transition-state theory on rev-vdW-DF2//r²SCAN+rVV10 (no better than guessing on published processes) gives the initial uptake of bis(ethylcyclopentadienyl)ruthenium after the inhibitor pyridine (100 Pa; a layer with a one-molecule gap in each cell wherever it stays) on bare TiN(100) compared with a-Si3N4 terminated by 4.3 NH2 and 4.3 NH groups per nm² (precursor gas at 10 Pa) (remark: this method missed its lab check on sticking probabilities; first steps on ideal surfaces, not a film's selectivity; one patch of a glass that a learned potential made; the slab has a lower form; this approach missed its lab check on selectivity; uptake on Si3N4 is rough; uptake on TiN(100) may be too low) a log10 of the uptake rate on TiN(100) over that on Si3N4 (150 °C) of -46.7, a log10 of the uptake rate on TiN(100) over that on Si3N4 (250 °C) of -37.7 and a log10 of the uptake rate on TiN(100) over that on Si3N4 (350 °C) of -31.5.